PBEsol gives the (001) surface of FeB-type TiSi (Pnma) (5.0 Å film) a mean distance to the closest neighbouring atom of 2.455 Å, a film thickness (nucleus to nucleus) of 4.309 Å and a minimum interatomic distance of 2.373 Å.
HSE06@PBE gives a (11-20) slab of ordered Mg<sub>0.5</sub>Cd<sub>0.5</sub>S (P3m1, no. 156) (d<sub>slab</sub> = 8.2 Å) an electron affinity χ of 3.56 eV.
MACE-MPA-0 (machine-learned potential) gives ordered Ga<sub>0.2</sub>Al<sub>0.8</sub>As (Imm2, no. 44) an incompressibility of 81 GPa.
PBEsol+D3(BJ) gives a (11-20) slab of AlBAs<sub>2</sub> (R3m, no. 160) (d<sub>slab</sub> = 16.7 Å) a computed E<sub>g</sub> of 0.25 eV.